Calculated properties

Crystal, Symmetry, Case, Theory, Remark, Result
monoclinic ZrO2, P2_1/c, Co incorporated on the Zr sublattice (Co_Zr), r2SCAN with HSE06 band edges, a charge may not be stable; the carriers may be the host's own; this method missed its lab check, highest stable charge 3 e
TiPdSi, Pnma, "r²SCAN geometry, b < a < c setting", HSE06, -, ballistic conductance per area (across the (111) plane) 0.0616 ×10¹⁵ S/m²
gas-phase reaction AlH3(NMe3) + HF → AlH2F(NMe3) + H2, -, -, transition-state theory on CCSD(T)//PBE0-D3(BJ), not checked against measurements; the reactants first form a complex; the barrier from the reactants' complex may be much higher, log10 of the rate per molecule in s⁻¹ under 100 Pa of the co-reactant (200 °C) 2.5; log10 of the rate per molecule in s⁻¹ under 100 Pa of the co-reactant (300 °C) 2.6; log10 of the rate per molecule in s⁻¹ under 100 Pa of the co-reactant (400 °C) 2.6
NbBr3(ads) → NbBr2(ads) + Br(ads) on Si-terminated NbSi2(10-12), -, -, rev-vdW-DF2, this method puts whole depositions too far uphill; the surface itself rearranges, reaction energy (each species adsorbed separately) -0.19 eV
clean ruthenium (0001) surface, -, "reaction Hf(NMe2)4 → C8H23HfN4* + H* (by C-H scission; Hf(NMe2)4 = tetrakis(dimethylamido)hafnium) at a full inhibitor layer of 3-hexyne (bound by hexyne → C6H9* + ½ H2; 3.2 per nm²), supercell area 1.57 nm², p_gas = 10 Pa", transition-state theory on rev-vdW-DF2//r2SCAN+rVV10, "not checked against measurements; a product has no bond to the surface, and might desorb; assumes that the H is carried off; with estimated vibrations", "log10 of the net rate per site in s⁻¹, ignoring competing reactions (150 °C) -20.1; log10 of the net rate per site in s⁻¹, ignoring competing reactions (250 °C) -17.6; log10 of the net rate per site in s⁻¹, ignoring competing reactions (350 °C) -15.8"
Si(100)-(2×1) with one OH and one H coadsorbed on each dimer in a non-alternating arrangement along the row, -, "Hf atom (bonded to 4 Cl, and to 2 O of the surface) of intact adsorbed HfCl4, adsorbed at a surface density of 0.85 × 10¹⁴ per cm²", HSE06 ΔSCF on r2SCAN+rVV10 geometries, "its lab check passed, but had no case like this; its calibration, in a metal, may not carry over; less sure, as electrons probably drifted into a level that the hole pulls down; less sure for a transition metal in a compound", "core-level Hf 4f7/2 binding energy (from the vacuum level of the adsorbate-free surface, calibrated to one measured line) 21.76 eV"
amorphous InGaZnO4 (cooled at 3 K/ps), -, "O atom (bonded to 3 In and 1 Ga; 2.99 Å from the defect) at interstitial H (charge -1; as a hydroxyl; nearest metals Ga at 2.4 Å, In at 2.5 Å, In at 2.8 Å, In at 3.2 Å and Zn at 3.3 Å)", HSE06 on r2SCAN geometries, "such values missed their lab check; a learned potential made the glass; it may ionize in a larger cell; metals trap two of the electrons, and in HSE06 such forms are almost never as stable as charge +1; includes a lasting rearrangement of the glass; the sign means little, as η is near 1", quadrupole coupling C_Q of ¹⁷O -1.17 MHz
rhombohedral BaTiO3, R3m, "As at an interstitial site (As_i), optimal growth conditions for doping, As at 0 eV on a chemical-potential scale where the pure element is 0", r2SCAN with HSE06 band edges, a lower state may be missing; an unsure finite-size correction; not checked against measurements, formation energy with Fermi level at valence band top (charge +5) -4.31 eV